First-principles data

Within MACE-MPA-0 (machine-learned potential), PdCo4Pt5 in P4/m is found to have an elastic stiffness c11 of 182.7 GPa, an elastic stiffness c12 of 253.6 GPa, an elastic stiffness c13 of 174.7 GPa, an elastic stiffness c33 of 360.8 GPa and an elastic stiffness c44 of 93.40 GPa.

Within PET-OMat-S (machine-learned potential), α-MnNaO2 (remark: not the ground state) is found to have a bulk modulus B of 88 GPa.